Computed values

the (10-10) wurtzite MgTe surface (16.0 Å thick film) was studied in DFT (r2SCAN), where its E_vac − E_CBM equals 3.13 eV. ThAl3 (P63/mmc) was studied in r2SCAN+SOC, where its volume per atom equals 21.2 A^3/atom. Within DFT (PBEsol), TaNb2N3 (P-6m2) is found to have a DOS within ~0.4 eV of EF of 0.107 states/eV per atom. Within DFT (PBE), the (110) WMn2Sn surface (Fm-3m) (8.6 Å thick film) (remark: doubtful) is found to have a γ_surf of 1.92 J m-2. The (110) surface of zinc-blende GaAs (F-43m) (4.0 Å film) was studied in revTPSS (remark: doubtful: it includes the strain energy of another functional's geometry), where its γ_surf equals 0.49 J m-2. Measurements on it find a surface energy of 0.76 J/m² (single crystal, (110) face, double cantilever beam). Within DFT (PBEsol), the (0001) VAlO3 surface (R-3) (13.6 Å thick film) is found to have a γ_surf of 1.71 J m-2. Within HSE06@PBE, the (100) tetragonal HfO2 surface (3.6 Å thick film) is found to have an E_vac − E_VBM of 7.34 eV. Within r2SCAN+D3(BJ), a neutral sulfur monovacancy (V(S)) (site 3 of 7) in ordered WS1.75Te0.25 (P3m1) (36-atom simulation cell) is found to have an avg. 1NN radial relaxation around the defect (+ outward, − inward) of -0.022 Å and a maximum atomic displacement in the host lattice of 0.037 Å. the (11-20) SrAl2Si2 surface (P-3m1) (6.3 Å thick film) was studied in PBE+D3, where its DOS within ~0.2 eV of EF equals 0.251 states/eV per atom. A neutral selenium-on-sulfur antisite (Se(S)) (site 2 of 3) in Cd6S3Se2Te (P3m1) (relative to the pure elements, supercell of 36 atoms) was studied in DFT (PBE), where its E_f equals -0.02 eV. AlB2 (P6/mmm) was studied in DFT (PBEsol) (remark: doubtful), where its DOS within ~0.4 eV of EF equals 0.108 states/eV per atom. Within DFT (r2SCAN), Cu3TaTe2Se2 (Cmm2) (remark: doubtful: it includes the strain energy of another functional's geometry) is found to have a heat of formation of -0.47 eV/atom. Within MACE-MPA-0 (machine-learned potential), substitutional boron on the beryllium site (B(Be)) in alpha-quartz BeF2 (P3121) (site fraction 1/9) is found to have a substitution energy of 3.99 eV. BeBrCl (Ima2) was studied in PBE+D3 (remark: doubtful: it includes the strain energy of another functional's geometry), where its formation energy referenced to the Ibam phases of BeCl2 and BeBr2 equals 5.208 meV per atom. A neutral phosphorus monovacancy (V(P)) (next to 1 B) in GaAl6BP8 (P-42m) (relative to the pure elements, supercell of 32 atoms) was studied in PBEsol+D3(BJ) (remark: doubtful: it includes the strain energy of another functional's geometry), where its E_f equals 3.62 eV. Within PET-MAD-S 1.6 (machine-learned potential), MgCd2SeTe2 (P3m1) (remark: without LO-TO splitting) is found to have a highest-frequency Γ mode without LO–TO splitting of 268 cm-1.